Calculated properties

When gaseous Sn(OMe)2 (name: dimethoxotin) is calculated with ωB97X-D3(BJ), the zero-point vibrational energy (ZPVE) is 2.262 eV. When gaseous TeI⁺ (triplet, cation of: tellurium monoiodide) is calculated with ωB97X-D3(BJ), the zero-point vibrational energy (ZPVE) is 0.017 eV and the harmonic wave number ν̃_harm is 280 cm⁻¹. When gaseous V(SiH3)3 (name: tris(silyl)vanadium) is calculated with ωB97X-D3(BJ), the zero-point vibrational energy (ZPVE) is 1.988 eV. We ran ωB97X-D3(BJ) on gaseous Si(allyl)H3⁺ (doublet, cation of: (allyl)silane) and found that its zero-point vibrational energy (ZPVE) is 2.583 eV. When gaseous WBr5 (name: tungsten pentabromide) is calculated with ωB97X-D3(BJ), the zero-point vibrational energy (ZPVE) is 0.124 eV, the lowest harmonic vibrational frequency is 24 cm⁻¹ and the max. harmonic vib. freq. is 309 cm⁻¹. When gaseous InCl2(dmae) (name: dichloro(2-dimethylaminoethoxo)indium) is calculated with ωB97X-D3(BJ), the zero-point vibrational energy (ZPVE) is 4.049 eV. When gaseous Y(OMe)2⁻ (singlet, anion of: dimethoxoyttrium) is calculated with ωB97X-D3(BJ), the zero-point vibrational energy (ZPVE) is 2.198 eV. When gaseous Mg(OMe)2⁺ (doublet, cation of: dimethoxomagnesium) is calculated with ωB97X-D3(BJ), the zero-point vibrational energy (ZPVE) is 2.162 eV. We ran ωB97X-D3(BJ) on gaseous Co(SiCl3)(CO)3 (name: tricarbonyl(trichlorosilyl)cobalt) and found that its zero-point vibrational energy (ZPVE) is 0.877 eV. When gaseous AcOtBu (name: tert-butyl acetate) is calculated with ωB97X-D3(BJ), the zero-point vibrational energy (ZPVE) is 4.755 eV. We ran ωB97X-D3(BJ) on gaseous Mo(NtBu)Me2⁻ (doublet, anion of: (tert-butylimido)dimethylmolybdenum) (remark: a ground state's spin is unsure) and found that its zero-point vibrational energy (ZPVE) is 5.254 eV. When gaseous FeBr2⁺ (sextet, cation of: iron dibromide) is calculated with ωB97X-D3(BJ), the zero-point vibrational energy (ZPVE) is 0.051 eV. When gaseous MgH2⁻ (doublet, anion of: magnesium dihydride) is calculated with ωB97X-D3(BJ) (remark: the ion is at best metastable), the zero-point vibrational energy (ZPVE) is 0.199 eV. We ran ωB97X-D3(BJ) on gaseous FeH(CO)3⁺ (triplet, cation of: tricarbonylhydridoiron) and found that its zero-point vibrational energy (ZPVE) is 0.841 eV, its lowest harmonic vibrational frequency is 65 cm⁻¹ and its max. harmonic vib. freq. is 2331 cm⁻¹. When gaseous ReO(NH2)⁻ (doublet, anion of: amidooxorhenium) is calculated with ωB97X-D3(BJ) (remark: a ground state's spin is unsure), the zero-point vibrational energy (ZPVE) is 0.706 eV, the lowest harmonic vibrational frequency is 153 cm⁻¹ and the max. harmonic vib. freq. is 3682 cm⁻¹. We ran ωB97X-D3(BJ) on gaseous Cu(NH3) (name: amminecopper) and found that its zero-point vibrational energy (ZPVE) is 1.015 eV, its lowest harmonic vibrational frequency is 275 cm⁻¹ and its max. harmonic vib. freq. is 3609 cm⁻¹. When gaseous VCl3(NMe2)⁺ (singlet, cation of: trichloro(dimethylamido)vanadium) is calculated with ωB97X-D3(BJ), the zero-point vibrational energy (ZPVE) is 2.391 eV. When gaseous c-C5F10 (name: decafluorocyclopentane) is calculated with ωB97X-D3(BJ), the zero-point vibrational energy (ZPVE) is 1.686 eV. We ran ωB97X-D3(BJ) on gaseous ZnMe(NSi2H6)⁺ (doublet, cation of: (disilylamido)(methyl)zinc) and found that its zero-point vibrational energy (ZPVE) is 2.490 eV. We ran ωB97X-D3(BJ) on gaseous CdI2 (name: cadmium diiodide) and found that its zero-point vibrational energy (ZPVE) is 0.035 eV. We ran ωB97X-D3(BJ) on gaseous Se(SiH3)Cl⁻ (doublet, anion of: chloro(silyl)selenium) and found that its zero-point vibrational energy (ZPVE) is 0.722 eV, its lowest harmonic vibrational frequency is 78 cm⁻¹ and its max. harmonic vib. freq. is 2229 cm⁻¹. We ran ωB97X-D3(BJ) on gaseous SnCl3 (name: tin trichloride) and found that its zero-point vibrational energy (ZPVE) is 0.091 eV. When gaseous CHClI2⁺ (doublet, rearranged, cation of: chlorodiiodomethane) is calculated with ωB97X-D3(BJ), the zero-point vibrational energy (ZPVE) is 0.498 eV, the lowest harmonic vibrational frequency is 149 cm⁻¹ and the max. harmonic vib. freq. is 3209 cm⁻¹. We ran ωB97X-D3(BJ) on gaseous CCl2Br⁻ (singlet, anion of: bromodichloromethyl radical) and found that its zero-point vibrational energy (ZPVE) is 0.144 eV.